Simulation summary

We ran HSE03 on a nanosheet of monoclinic GaInS₂ (Cm) (1 ML) (remark: doubtful) and found that its electron affinity is 3.39 eV. We ran DFT (PBEsol) on the (11-20) surface of La2NiTiO6 (R-3) (8.3 Å film) (remark: not the ground state) and found that its electron affinity is 4.33 eV. When trigonal AgCl₆CsSn(112̄0) (P312) (d_slab = 10.2 Å) is calculated with DFT (PBEsol), the electron affinity is 4.94 eV. We ran DFT (PBEsol) on monoclinic Cu₂S₄Tl₂Zr(010) (C2/m) (d_slab = 3.7 Å) and found that its electron affinity is 4.31 eV. We ran HSE06 hybrid DFT on tetragonal GaNbO₆Sr₂(100) (I4/m) (d_slab = 8.3 Å) and found that its electron affinity is 2.43 eV. When triclinic BaSiTe₃(100) (P1̄) (d_slab = 16.9 Å) is calculated with DFT (PBEsol), the electron affinity is 3.43 eV. When a neutral Mo-on-Te antisite (next to 1 Mo and 2 W) in a sheet of W2MoS4Te2 (27-atom cell) is calculated with DFT-LDA (remark: doubtful), the electron affinity is 3.81 eV. When a sheet of BiSeBr (P3m1) (1 layer) is calculated with HSE06+D3 (remark: doubtful), the electron affinity is 4.44 eV. We ran DFT (PBEsol) on trigonal BiCsF₆Hg(112̄0) (P312) (d_slab = 9.4 Å) and found that its electron affinity is 3.63 eV. When rhombohedral BiO₆ScSr₂(112̄0) (R3̄) (d_slab = 8.7 Å) is calculated with DFT (PBEsol), the electron affinity is 4.80 eV. We ran MVS on a nanosheet of orthorhombic AgS₂ (Fmmm) (layer count 2) and found that its electron affinity is 5.55 eV. We ran HSE06 hybrid DFT on orthorhombic GeO₂(100) (Pnma) (d_slab = 4.8 Å) and found that its electron affinity is 3.97 eV. We ran r2SCAN+D3(BJ) on monoclinic AsGePZn(010) (Cc) (d_slab = 3.9 Å) and found that its electron affinity is 4.37 eV. When a nanosheet of monoclinic HfS₂Se₂Zr (P2₁/m) (layer count 2) is calculated with MS1 (remark: doubtful: the k-points may have missed a band edge, or a crossing of bands), the electron affinity is 5.09 eV. When a (010) film of TiVO4 (about 8 Å thick ({100} on the underlying tetragonal axes)) is calculated with HSE06 hybrid DFT (remark: doubtful), the electron affinity is 4.34 eV. We ran r2SCAN meta-GGA on rhombohedral AlAs₄Ga₄Sb(112̄0) (R3m) (d_slab = 6.1 Å) and found that its electron affinity is 4.75 eV.